First-principles data

## reaction Ru(C6H6)(chd)* → Ru(C6H6)* + chd* on Ru(10-15) precovered with 1.2 chd per nm², 1.69 nm² cell, chd: 1,3-cyclohexadiene
rev-vdW-DF2 results
remark: this method missed its lab check on clean surfaces' barriers; DFT didn't follow the whole path
energy of the activated complex relative to the reactant in the gas phase: -3.15 eV

## MoO2I2(a) → MoOI2(a) + O(a) on the Mo(321) surface with a preadsorbed aluminum density of 5.4 atoms/nm², 1.11 nm² cell
rev-vdW-DF2 results
remark: this method missed its lab check on clean surfaces' barriers
energy of the activated complex relative to the reactant in the gas phase: -5.53 eV
transition-state destabilization relative to the clean surface, both energies referenced to the gas (positive = less stable): 1.34 eV

## reaction Rh(cod)(Cp)* → Rh(Cp)* + cod* on Rh(111) precovered with 10.2 H per nm², 1.57 nm² cell, cod: 1,5-cyclooctadiene
optB88-vdW//rev-vdW-DF2 results
remark: the same calculation in rev-vdW-DF2 missed its lab check on clean surfaces' barriers; any barrier to entering the layer is left out; DFT didn't follow the whole path
energy of the activated complex relative to the reactant in the gas phase: 0.16 eV

## the reaction Ni(CH2CHCH2)(Cp)* → Ni(CH2CHCH2)* + (Cp)* on Ni-terminated δ-Ni2Si(100) (axes b < a < c) precovered with 7.6 H per nm², 1.05 nm² cell
r2SCAN+rVV10//rev-vdW-DF2 results
remark: the same calculation in rev-vdW-DF2 missed its lab check on clean surfaces' barriers; the layer rearranges into a higher form than its reference, and a lower one may exist
energy of the activated complex relative to the reactant in the gas phase: -2.13 eV

## reaction Ir(C2H4)2(Cp)* → Ir(cyclo[CCHCHCHCH])(C2H4)2* + H* on Ir(211) precovered with 1.6 (Cp) per nm², 1.82 nm² cell
rev-vdW-DF2 results
remark: this method missed its lab check on clean surfaces' barriers
energy of the activated complex relative to the reactant in the gas phase: -2.51 eV
transition-state destabilization relative to the clean surface, both energies referenced to the gas (positive = less stable): 1.30 eV

## reaction Ni(CH2CHCH2)(Cp)* → Ni(cyclo[CCHCHCHCH])(CH2CHCH2)* + H* on Ni/Si-terminated NiSi(111) precovered with 4.3 I per nm², 1.16 nm² cell
RPBE//rev-vdW-DF2 results
remark: the barrier may be too high, as the path starts above the reactants' lowest state; the layer rearranges into a higher form than its reference, and a lower one may exist; any barrier to entering the layer is left out
energy of the activated complex relative to the reactant in the gas phase: 1.84 eV